Calculated properties

RPBE//rev-vdW-DF2 run on HCOOH(ad) → COOH(ad) + H(ad) on Cp/Ru(0001) (Cp precoverage 1.3 × 10¹⁴ cm⁻²), in-plane cell area 1.59 nm² (remark: the clean surface's cell may differ in width) finished: transition-state destabilisation relative to the clean surface, both energies referenced to the gas (positive = less stable) = 0.13 eV